According to DFT-PBEsol, SrAuZnSi₂ (No. 119) has a bulk modulus of 88 GPa.
At the DFT-PBEsol level, Sc₄O₅ (No. 87) shows a bulk modulus of 171 GPa.